Calculated properties

a mean-field microkinetic model on r2SCAN+rVV10//rev-vdW-DF2 (worse than guessing on published processes) gives thermal ALD of Ru on Ru(0001) from Ru(CO)5, then H2O (doses: 10 Pa for 2 s then 100 Pa for 10 s, with 5 s purges) (remark: this model missed its lab check; the model has no sink for the precursor's carbon, so any that stays limits growth; unlimited, CVD-like growth from an endless supply of gas, with solid C favoured) a net growth per cycle (GPC) of Ru at 200 °C of 100 atoms/nm² and a net growth per cycle (GPC) of Ru at 300 °C of 22000 atoms/nm².

ωB97X-D3(BJ) gives the gas-phase protolysis MoO2(acac)2 + HCl → MoO2(acac)Cl + Hacac (Hacac: acetylacetone (enol), acac: acetylacetonate) a reacting Mo-O bond length in reactant 1 of 2.00 Å, a MBO(Mo–O) for the reacting bond in the first reactant of 0.95, a q(Mo) (Hirshfeld, reactant 1) of 0.93 e, a second reactant's reacting H–Cl bond length of 1.28 Å and a H-Cl Mayer BO (reacting bond, reactant 2) of 0.99.

binary-encounter-Bethe (BEB) theory on G0W0 levels//ωB97X-D3(BJ) gives gaseous W(CO)(NH3) (name: ammine(carbonyl)tungsten) (remark: not checked against measurements) a total EI cross section (50 eV) of 15.3 Å², a total EI cross section (70 eV) of 15.4 Å², a total EI cross section (100 eV) of 14.5 Å², a total EI cross section (200 eV) of 11.2 Å², a total EI cross section (500 eV) of 6.51 Å² and a total EI cross section (1000 eV) of 3.93 Å².

ωB97X-D3(BJ) predicts that the gas-phase ligand exchange Ni(Me-amd)2 + BH3 → NiH(Me-amd) + BH2N(C(CH3)(NCH3))(CH3) (Me-amd: N,N'-dimethylacetamidinate) (remark: spin-contaminated) has a molar entropy of the transition structure for elementary step 2 of 2 on the singlet PES relative to the separated reactants (298 K, 1 bar) of -159.4 J/(mol K) and a zero-point correction to the barrier measured from the separated reactants for step 2 of 2 on the singlet pathway of 14.4 kJ/mol.

r2SCAN with half a core hole gives an O atom (of a hydroxyl; neighbours In at 2.10 Å (which has 6 O), In at 2.20 Å (5 O), In at 2.32 Å (6 O); H at 0.973 Å; 0.97 Å from the defect) at interstitial H (charge +1; as a hydroxyl; nearest metals Zn at 2.3 Å, In at 2.5 Å, In at 2.5 Å, In at 2.7 Å and In at 2.8 Å) in a-In-Zn-O (cation ratio In:Zn = 1:3) (remark: such values missed their lab check; a learned potential made the glass) a change in oxygen K-edge X-ray absorption onset energy from that of the same atom without the defect of 2.49 eV and a change in oxygen K-edge X-ray absorption centroid energy from that of the same atom without the defect of 1.44 eV.

r2SCAN molecular dynamics gives one impact of a neutral 35 eV Ar atom on bare amorphous Al2O3 (incident along the surface normal, impact point 0.1 Å from the centre of the widest gap among the topmost atoms, path 0.60 Å from O at 1.6 Å below the top and 1.78 Å from Al at 1.7 Å below the top, substrate at 0 K, depths relative to the highest host atom, positive downward) (remark: one trajectory, not a mean; a learned potential made the glass) an increase in potential energy at t = 1 fs of -0.03 eV, an increase in potential energy at t = 6 fs of 0.14 eV, an increase in potential energy at t = 11 fs of 1.81 eV, an increase in potential energy at t = 16.1 fs of 8.48 eV, an increase in potential energy at t = 18.3 fs of 10.85 eV and an increase in potential energy at t = 23 fs of 11.16 eV.

r2SCAN meta-GGA gives Al on Ta's site in TaN (P-62m) (the lowest of the inequivalent sites, rich limits set by the pure elements or spontaneous vacancies, ignoring other compounds) (remark: not checked against measurements; may not be converged with the cell's size) a defect formation energy of dissolved Al, Ta-rich chemical potentials, bulk Al reference of 1.43 eV and a defect formation energy of dissolved Al, N-rich chemical potentials, bulk Al reference of -1.27 eV.

rev-vdW-DF2 gives IrF6 adsorbed on Ir(211) with a precoverage of 6.4 CH3 nm⁻² (lateral cell area: 1.09 nm²) a net Bader charge of the adsorbate of -1.34 e, a change in work function due to adsorption of 1.95 eV and an ω_max of the adsorbate (harmonic) of 623 cm-1.

r2SCAN ΔSCF on r2SCAN+rVV10 geometries gives a C atom (bonded to 3 C and O) of intact adsorbed tBuOH on clean (110) surface of molybdenum (coverage 0.89 × 10¹⁴ cm⁻²) (remark: its lab check passed, but had no case like this) a binding energy of the C 1s photoemission line (zero at the Fermi level, calibrated using one measured line) of 287.13 eV.

DD-RSH-CAM predicts that Si on O's site in β-Ga2O3 (C2/m) (on the 4i site with 3 Ga neighbours at a mean 1.87 Å) has a minimum Si–O interatomic distance in charge state +6 of 1.73 Å and an off-center distance of the Si dopant, charge state +6 of 2.14 Å.

DD-PBE0 on HSE06 geometries predicts that Ni on B's site in BN (F-43m) (charge -1, spin 1, about Cs symmetry, nucleus: B with 4 N at 1.51 to 1.59 Å, 2.59 Å from the atom with the most spin, mean of 2 alike) has a ¹¹B Fermi contact term A_iso of -1.69 MHz, an A_dip(¹¹B) (A∥ = A_iso + 2A_dip) of 1.16 MHz, a ¹¹B quadrupolar coupling constant C_Q of -0.59 MHz and a net unpaired spin inside the atomic Voronoi polyhedron of 0.003 electrons.

optB88-vdW//rev-vdW-DF2 gives Si3H8* → SiH3SiH2SiH2* + H* on Br-precovered, Si-terminated NbSi2(10-12) (6.5 Br/nm²) (lateral cell area: 1.53 nm²) (remark: the same calculation in rev-vdW-DF2 missed its lab check on clean surfaces' barriers; the surface itself rearranges; an adsorbed state may be short-lived; the layer rearranges into a higher form than its reference, and a lower one may exist; the barrier may be far too high, as the top wasn't joined to the reactant; getting through the layer probably has a higher barrier; no saddle, as the path falls straight to the products) an E_max(proposed path) − E(adsorbed reactant) of 0.71 eV and an E_max(proposed path) − E(separately adsorbed products) of 0.71 eV.

DFT (PBEsol) gives a cluster of 6 Rh atoms on the bare monoclinic WO3(001) surface (adsorption only, no surface reaction) (remark: the same calculation in r2SCAN+rVV10 missed its lab check; may include a change of the surface itself; the flat form isn't level) an energy change on going from the flat-lying to the heaped or upright form of -2.03 eV.

ωB97M-V/C-PCM//B3LYP-D4 predicts that aqueous In-O scission with F⁻ as the etching species (In(OH)2(H2O)-OIn(OH)2(H2O) cluster for In2O3) (3 extra explicit H2O, [etchant] = 1 M, incoming ligand coordinates to the metal first) (remark: this method missed its lab check; the metal has fewer neighbors than in many solids, so may react far more easily than its film; the metal may hold too few waters; ωB97M-V's barriers on metals are below measured ones; forms with a further bridge, which can be much lower, were left out) has a maximum Gibbs energy rise from the reactants or any minimum to a later transition state at 25 °C of 38.3 kJ/mol and a base-10 logarithm of the per-bond Eyring rate in s⁻¹ at 25 °C and an etchant concentration of 1 mol L⁻¹ of 6.1.

r2SCAN molecular dynamics predicts that one impact of a neutral 25 eV Ar atom on clean Si(100) surface with the p(2×2) buckled-dimer reconstruction (incident 75° off normal, on a line 0.90 Å from Si at the top and 1.96 Å from Si 0.7 Å below the top, slab at 0 K, depth measured down from the highest host atom, negative above it) (remark: one trajectory, not a mean) has a depth z of the projectile 152.1 fs into the simulation of -3.18 Å.

HSE06-D3(BJ)//r2SCAN+rVV10 predicts that the reaction Al(CH3)2* → AlCH3* + CH3* (decomposition of an adsorbed fragment; the group's CH3 moves to a surface Ga atom that is bonded to its site, and its Al atom bonds to a surface Ga atom that is bonded to its site) at two bonded surface atoms (Ga-CH3 and Sb-Al(CH3)2) on otherwise clean GaSb(110) (1.58 nm² cell) (remark: not checked against measurements; the surface rearranged as it relaxed) has a reaction energy (ΔE_rxn) of 0.47 eV and a reaction energy to the product at the most stable site found of 0.29 eV.

DFT-LDA predicts that Ge:Hf0.75Zr0.25O2 in the antipolar Pbca phase, 3.12 cation% Ge (stress-free, Hf23Zr8GeO64 SQS supercell, one configuration) (remark: not checked against measurements) has an energy referenced to the polar Pca21 structure of -8.5 meV per formula unit.

DFT (PBEsol) gives tetragonal SiO2 (P4_12_12, No. 92) (α-cristobalite type, shear plane (010), shear direction [100], other stresses relaxed to zero) a true shear stress τ at γ = 21% of 5.14 GPa, a true shear stress τ at γ = 24.5% of 5.94 GPa, a true shear stress τ at γ = 28% of 6.74 GPa, a true shear stress τ at γ = 31.5% of 7.63 GPa, a true shear stress τ at γ = 35% of 8.53 GPa and a true shear stress τ at γ = 38.5% of 9.55 GPa.

RPBE//rev-vdW-DF2 predicts that the elementary step SiHCl3* → SiCl3* + H* on CoSi2(111) (Si termination) with 1,4-diisopropyl-1,4-diazabutadiene pre-adsorbed at 0.7 per nm² (1.49 nm² cell, iPr-dad: 1,4-diisopropyl-1,4-diazabutadiene) (remark: DFT didn't follow the whole path; the clean surface's cell may differ in width) has a difference in gas-referenced transition-state energy between the covered and clean surfaces (covered − clean) of -0.01 eV.

HSE06 hybrid DFT gives V migration by the interstitial mechanism in α-quartz GeO2 (P3121) (path: the lowest for long-range travel along one line, charge +2) (remark: not checked against measurements) an activation energy for migration of 0.32 eV.

r2SCAN+rVV10 gives the reaction Si-CH3 + H2S → Si-SH + CH4 of one molecule with one Si-CH3 bond in organosilicate glass (SiCOH) with one methyl group to three Si (modelled as Si30C10O55H30) (at one 1.84 Å bond picked for a low transition state, with the attacked Si bonded to 3 O and 1 C, and the leaving C to 3 H and 1 Si at angles of 111°, 111° and 111° to the bond) (remark: the glass is a bond-switching model) a ZPVE contribution to the reactant-complex energy (w.r.t. the infinitely separated molecule and glass) of 0.05 eV, a zero-point energy (ZPE) contribution to the transition state energy, referenced to the isolated molecule and the empty glass of 0.01 eV and a ΔE_ZPE for the reaction of the free gas with the empty glass, with the by-product removed to the gas phase of 0.07 eV.

harmonic transition-state theory on optB88-vdW//rev-vdW-DF2 predicts that the reaction Rh(CH2CHCHCH2)(Cp)* + O* → Rh(cyclo[CCHCHCHCH])(CH2CHCHCH2)* + OH* on Rh(100) (remark: the same calculation in rev-vdW-DF2 missed its lab check on barriers; an adsorbate's ring lies on the surface, and has nearly left its metal; a lower path, on which other bonds change too, may exist) has a log10(k_f/s⁻¹) at 200 °C, per site at unit coverages of -5.0, a log10(k_f/s⁻¹) at 300 °C, per site at unit coverages of -1.9, a log10(k_f/s⁻¹) at 400 °C, per site at unit coverages of 0.2 and a log10 of the site-normalized backward rate constant in s⁻¹ at unit coverages, 300 °C of -8.2.

r2SCAN meta-GGA predicts that an O atom (bonded to 1 In and 3 Zn at 1.94 to 2.13 Å) in amorphous InGaZnO_x (In/Ga/Zn molar ratio 2/1/3) (undefected host, quenched structure no. 6) (remark: such values missed their lab check; a learned potential made the glass) has a ¹⁷O quadrupolar coupling constant C_Q of 1.51 MHz and a quadrupolar asymmetry parameter η_Q of 0.58.

RPBE-D3//r2SCAN+rVV10 predicts that O2 on fluorinated cubic bixbyite Y2O3(111) at 9.3 F nm⁻² (molecular adsorption, coverage 0.52 nm⁻²) (remark: not checked against measurements; one of several forms of this termination) has a binding energy to the surface (negative if bound) of -0.05 eV.

optB88-vdW//rev-vdW-DF2 predicts that the reaction Sc(N(CH3)2)3* → Sc(CH3NCH2)(N(CH3)2)2* + H* on Al/Sc-terminated Al3Sc(111) precovered with 5.4 C2H5 per nm² (lateral cell area: 2.03 nm²) (remark: the same calculation in rev-vdW-DF2 missed its lab check on clean surfaces' barriers; the barrier may be too high, as the path starts above the reactants' lowest state; it binds differently on the clean surface) has a difference in gas-referenced transition-state energy between the covered and clean surfaces (covered − clean) of 2.16 eV.

r2SCAN meta-GGA gives F at the coincidence interface of Ir(111) with N-terminated wurtzite AlN(000-1) (one solute atom per 0.77 nm², matched at 4:3 surface cells, rotated by 30°, AlN strained by 1% and 1%) (remark: not checked against measurements; an idealized interface, with no sites tried inside the AlN) an E_seg,min (from a bulk Ir substitutional site, negative if bound) of -3.34 eV.

RPBE + harmonic transition-state theory on rescaled r2SCAN geometries and vibrations predicts that S interstitial migration in orthorhombic RhSi (Pnma, No. 62) (via kick-out of Si by S, along the fastest diffusion direction, [010]) (remark: not checked against measurements; most of the impurity would be trapped at vacancies, so a measured diffusivity would be lower) has a log₁₀ D (D in m²/s) at 100 °C of -20.9, a log₁₀ D (D in m²/s) at 400 °C of -14.2, a log₁₀ D (D in m²/s) at 800 °C of -11.1, an Arrhenius activation energy E_a of diffusion at 400 °C of 1.12 eV and a log₁₀ of the diffusivity prefactor in m²/s at 400 °C of -5.8.

r2SCAN meta-GGA predicts that an O atom (bonded to 2 In and 1 Ga; 3.75 Å from the defect) at interstitial H (charge -1; as a hydroxyl; nearest metals Ga at 2.5 Å, In at 2.6 Å, In at 2.7 Å, Zn at 2.8 Å and In at 2.8 Å) in amorphous InGaZnO_x (In/Ga/Zn molar ratio 3/1/1) (remark: not checked against measurements; a learned potential made the glass; it may ionize in a larger cell; metals trap two of the electrons, and in HSE06 such forms are almost never as stable as charge +1; without the cell's charged background, about 0.2 eV higher per unit of positive charge; with the core hole its sign may differ) has a ΔE_B(O 1s, initial state) with respect to the pristine-film O average of 0.01 eV and an initial-state O 1s core-level binding energy shift relative to the same atom in the defect-free structure of -0.05 eV.

r2SCAN meta-GGA gives C replacing O, plus added H, near the interface of an amorphous SiO2 layer on amorphous InGaZnO4 (z = 1.2 Å into amorphous SiO2, with z = 0 at interface 1) (remark: one site in one model; a nearby site is lower; a lower state of another sort isn't counted; includes a wider rearrangement of the stack; the passivant doesn't stay bonded at the defect; not checked against measurements) a binding energy E_b referenced to an isolated H atom, positive for a bound state, with the defect charge unchanged at +3 of 4.00 eV.

transition-state theory on HSE06-D3(BJ)//r2SCAN+rVV10 gives the reaction O-H* + SiH2Cl2 → O-SiH2Cl* + HCl (first ligand exchange) on 2×1-reconstructed Ge(100) with OH and H sharing each dimer and no alternation of the OH side along the row (lateral cell area of 1.28 nm²) (remark: r2SCAN+rVV10 missed its lab check on barriers) a log10 of the rate constant in s⁻¹ from the adsorbed state at 300 °C of 10.6 and a log10 of the rate constant in s⁻¹ from the adsorbed state at 400 °C of 11.0.

r2SCAN+rVV10 gives non-polar orthorhombic (Pbcn) HfO2 with Y on 12.5% of the cation sites and Mo on 6.25% of the cation sites (stress-free, one quasi-random Hf26Y4Mo2O64 cell) a volume per cation of 36.84 Å^3.

LC-ωPBE-D3(BJ)/SMD//B3LYP-D4 gives Si–O bond cleavage in SiF3-OAl(OH)2(H2O) (aluminum silicate cluster model) by OH⁻ in aqueous solution (microsolvated by 3 extra waters, 1 mol/L etchant, associative route) (remark: this method missed its lab check; rough, as its top isn't a saddle; the metal has fewer neighbors than in many solids, so may react far more easily than its film; the metal may hold too few waters; forms with a further bridge, which can be much lower, were left out) a maximum Gibbs energy rise from the reactants or any minimum to a later transition state at 25 °C of 35.8 kJ/mol and a base-10 logarithm of the per-bond Eyring rate in s⁻¹ at 25 °C and an etchant concentration of 1 mol L⁻¹ of 6.5.